With HSE06 hybrid DFT, we obtain for nitrogen substituting for oxygen in amorphous Ga<sub>2</sub>O<sub>3</sub> (at an O site originally bonded to Ga at 1.79 Å, Ga at 1.86 Å, Ga at 1.98 Å) (remark: a learned potential made the glass; not checked against measurements, and a related check on crystals missed; the RPA puts such levels lower in energy; one site in one model) a trap depth E<sub>c</sub> − E<sub>t</sub> (+/−) of 1.79 eV.

Calculations on substitutional Cl at the O site in a-InGaZnO with In:Ga:Zn = 10:1:1 (mean over sites) with DD-PBE0 (remark: a learned potential made the glass; not checked against measurements; some sites trap no further electrons; some of its traps are shallow in r2SCAN, and may ionise in a larger cell) yield a trap depth E<sub>c</sub> − E<sub>t</sub> (+/−) of -0.56 eV.

With HISS, we obtain for interstitial O in amorphous In2O3 (at a site where it rests at charge 0 as a peroxide ion, with O bonded to In at 2.15 Å, In at 2.40 Å, and O bonded to In at 2.20 Å, In at 2.23 Å, In at 2.26 Å) (remark: a learned potential made the glass; not checked against measurements, and a related check on crystals missed; a single hole may be bound too weakly; one site in one model) a trap depth E<sub>c</sub> − E<sub>t</sub> (0/−) of 0.07 eV, a trap depth E<sub>c</sub> − E<sub>t</sub> (−/2−) of 1.37 eV, a trap level E<sub>t</sub> − E<sub>v</sub> (0/−) of 2.79 eV and a trap level E<sub>t</sub> − E<sub>v</sub> (−/2−) of 1.48 eV.

With HSE06 hybrid DFT, we obtain for H at an interstitial site in amorphous In-Ga-Zn oxide (In:Ga:Zn = 4:1:1 at. ratio) (mean over samples) (remark: a learned potential made the glass; not checked against measurements; the RPA puts such levels lower in energy; some of its traps are shallow in r2SCAN, and may ionise in a larger cell) a CTL (+1/-1) depth from the CBM, most stable site at each charge of -0.81 eV.

With r2SCAN meta-GGA, we obtain for H_i in amorphous InGaZnO<sub>4</sub> generated with a cooling rate of 3 K/ps (168-atom sample no. 4) (remark: a learned potential made the glass; not checked against measurements; the RPA puts such levels lower in energy; the trap may ionise in a larger cell) a CTL (+1/-1) depth from the CBM, most stable site at each charge of -0.95 eV.

With HISS, we obtain for N on O's site in amorphous In-Zn oxide (In:Zn = 1:5) (at an O site originally bonded to Zn at 1.94 Å, Zn at 1.96 Å, Zn at 1.96 Å, Zn at 2.03 Å) (remark: a learned potential made the glass; not checked against measurements, and a related check on crystals missed; one site in one model) a trap depth E<sub>c</sub> − E<sub>t</sub> (+/−) of 1.24 eV and a trap level E<sub>t</sub> − E<sub>v</sub> (+/−) of 1.84 eV.

Calculations on O interstitial in an amorphous In-Zn mixed oxide (In:Zn = 1:1 by moles of metal) (at a site where it rests at charge 0 as a peroxide ion, with O bonded to Zn at 2.04 Å, In at 2.21 Å, Zn at 2.27 Å, and O bonded to Zn at 2.07 Å, In at 2.17 Å, Zn at 2.28 Å) with r2SCAN meta-GGA (remark: a learned potential made the glass; not checked against measurements, and a related check on crystals missed; the RPA puts such levels lower in energy; one site in one model; in a larger cell the conduction band may take its electrons) yield a trap depth E<sub>c</sub> − E<sub>t</sub> (0/2−) of 0.36 eV.

With DD-PBE0, we obtain for H interstitial in an amorphous In-Ga mixed oxide (In:Ga = 1:1 by moles of metal) (mean over sites) (remark: a learned potential made the glass; not checked against measurements) a (+1/-1) transition level below the conduction band minimum (only hydride configurations counted for charge -1) of -0.56 eV.

With HSE06 hybrid DFT, we obtain for N on O's site in amorphous In-Ga-Zn oxide (In:Ga:Zn = 2:2:1) (at an O site originally bonded to Ga at 1.83 Å, Ga at 1.87 Å, In at 2.19 Å) (remark: a learned potential made the glass; not checked against measurements, and a related check on crystals missed; the RPA puts such levels lower in energy; one site in one model) a trap depth E<sub>c</sub> − E<sub>t</sub> (+/−) of 0.82 eV.

With HSE06 hybrid DFT, we obtain for interstitial O<sub>2</sub> in amorphous In-Ga-O (In:Ga = 2:1) (mean over sites beside voids) (remark: a learned potential made the glass; not checked against measurements, and a related check on crystals missed) a trap depth E<sub>c</sub> − E<sub>t</sub> (0/2−) of 0.61 eV, a trap depth E<sub>c</sub> − E<sub>t</sub> (0/−) of 0.81 eV and a trap depth E<sub>c</sub> − E<sub>t</sub> (−/2−) of 0.40 eV.

With HSE06 (relaxed in HSE06), we obtain for O at an interstitial site in amorphous In-Ga-Zn oxide (In:Ga:Zn = 3:1:1 at. ratio) (mean over sites) (remark: a learned potential made the glass; not checked against measurements, and a related check on crystals missed) a trap depth E<sub>c</sub> − E<sub>t</sub> (0/−) of 0.24 eV, a trap depth E<sub>c</sub> − E<sub>t</sub> (−/2−) of 1.05 eV, a trap level E<sub>t</sub> − E<sub>v</sub> (0/2−) of 1.65 eV, a trap level E<sub>t</sub> − E<sub>v</sub> (0/−) of 2.06 eV and a trap level E<sub>t</sub> − E<sub>v</sub> (−/2−) of 1.24 eV.

Calculations on substitutional N on the O site in amorphous Ga-Zn-O (Ga:Zn = 1:1) (at an O site originally bonded to Ga at 1.80 Å, Zn at 1.85 Å, Zn at 1.96 Å) with HSE06 hybrid DFT (remark: a learned potential made the glass; not checked against measurements, and a related check on crystals missed; the RPA puts such levels lower in energy; one site in one model) yield a trap depth E<sub>c</sub> − E<sub>t</sub> (+/−) of 1.26 eV.

Calculations on interstitial O<sub>2</sub> in amorphous In-Ga-O (In:Ga = 3:1) (at a site beside a void where it rests at charge 0 as a triplet O2 molecule, with O bonded to no metal, and O bonded to no metal) with HSE06 hybrid DFT (remark: a learned potential made the glass; not checked against measurements, and a related check on crystals missed; one site in one model) yield a trap depth E<sub>c</sub> − E<sub>t</sub> (0/2−) of 0.34 eV, a trap depth E<sub>c</sub> − E<sub>t</sub> (0/−) of 0.39 eV and a trap depth E<sub>c</sub> − E<sub>t</sub> (−/2−) of 0.29 eV.

Calculations on Pt on N's site in free-standing monolayer h-BN with dielectric-dependent range-separated hybrid r²SCAN (remark: the conduction band edge is a weakly bound state; such values missed their lab check) yield a trap depth E<sub>c</sub> − E<sub>t</sub> (+/0) of 4.50 eV and a trap depth E<sub>c</sub> − E<sub>t</sub> (0/−) of 1.31 eV.

Calculations on an O vacancy in amorphous In-Ga oxide (In:Ga = 1:5) (180-atom sample no. 7) with r2SCAN meta-GGA (remark: a learned potential made the glass; not checked against measurements; the RPA puts such levels lower in energy) yield a CTL (+2/0) depth from the CBM, most stable site at each charge of -0.22 eV.

Calculations on a peroxide defect formed by hole self-trapping (charge state +2) in amorphous In-Ga-Zn-O (In:Ga:Zn = 1:3:6) (on atoms within a few Å of an O site at the top of the valence band, originally bonded to Ga at 1.86 Å, Zn at 1.92 Å, In at 2.11 Å) with r2SCAN meta-GGA (remark: a learned potential made the glass; not checked against measurements, and a related check on crystals missed; one site in one model; the holes would rather be in the valence band) yield a trap depth E<sub>c</sub> − E<sub>t</sub> (2+/0) of 1.84 eV and a trap level E<sub>t</sub> − E<sub>v</sub> (2+/0) of -0.37 eV.